Computed values

When a free-standing β-Ga2O3 (100) slab (C2/m phase) with 6 cation layers (indexed on a 12.2 × 3.0 × 5.8 Å cell, 2×1 cell, bare, doped with 1 Mg for Ga and 1 interstitial H per 35 Å² cell, dopants in the second cation layer) is calculated with r2SCAN+rVV10 (remark: this method missed its lab check), the segregation energy from the film's middle (negative if favorable) is -0.028 eV per Mg.
We ran one-shot HSE06 on r2SCAN+rVV10 orbitals and geometries on a free-standing Hf0.5Zr0.5O2 slab (parent phase: tetragonal P42/nmc, orientation: (101), cation layers: 6) (indexed on a 3.6 × 3.6 × 5.2 Å cell, Hf and Zr in alternate planes, bare, doped with 1 Mg for Hf and 1 O vacancy per 45 Å² cell, dopants in the outermost cation layer) (remark: the same calculation in r2SCAN+rVV10 missed its lab check; the doped film is only metastable; includes the doped film's leaving its phase with the dopants in the middle) and found that its segregation energy from the film's middle (negative if favorable) is 0.046 eV per Mg.
When an unsupported (0001) slab of corundum-type α-Al2O3 (space group R-3c) containing 7 cation layers (indexed on a 4.8 × 4.8 × 13.0 Å cell, 2×2 cell, bare, doped with 2 Mg for Al and 1 O vacancy per 78 Å² cell, dopants in the second cation layer) is calculated with r2SCAN+rVV10 (remark: this method missed its lab check), the segregation energy from the film's middle (negative if favorable) is -0.104 eV per Mg.
We ran LDA on r2SCAN+rVV10 geometries on a free-standing (-111) film of 6 cation layers cut from monoclinic (P21/c) ZrO2 (bare, doped with 1 Mg for Zr and 1 O vacancy per 44 Å² cell, dopants in the outermost cation layer) (remark: the same calculation in r2SCAN+rVV10 missed its lab check) and found that its segregation energy from the film's middle (negative if favorable) is -1.729 eV per Mg.
When anatase TiO2 (101) (bulk I41/amd, free-standing slab, 6 cation layers) (2×1 cell, bare, doped with 1 Mg for Ti and 1 O vacancy per 39 Å² cell, dopants in the second cation layer) is calculated with one-shot HSE06 on r2SCAN+rVV10 orbitals and geometries (remark: the same calculation in r2SCAN+rVV10 missed its lab check), the segregation energy from the film's middle (negative if favorable) is -0.030 eV per Mg.